Calculated properties

RaPd5 (Pnma)
functional: r2SCAN meta-GGA
formation enthalpy: -0.2 eV/atom

KSrCaNF2 (P21/m)
functional: r2SCAN meta-GGA
formation enthalpy: -2.4 eV/atom

AgGa3Te5 (P213)
functional: r2SCAN+rVV10
formation enthalpy: -0.3 eV/atom

Ac3Mg3Ni2Zn (P-62m)
functional: GGA-PBEsol
formation enthalpy: -0.2 eV/atom

ZnPa2O6 (P-31m)
functional: r2SCANh
formation enthalpy: -3.1 eV/atom

Be2Si2C3 (P-4m2)
functional: r2SCAN meta-GGA
formation enthalpy: -0.3 eV/atom

Li3Nb6O11 (P-3m1)
functional: r2SCAN meta-GGA
formation enthalpy: -2.5 eV/atom

Ag2ZnTiS4 (I-4)
functional: HSE06 hybrid DFT
formation enthalpy: -0.8 eV/atom